Crystal & Symmetry & Functional & ΔHf [eV/atom] \\
\hline
LiV2N3 & Cmcm, no. 63 & r2SCAN & -1.1 \\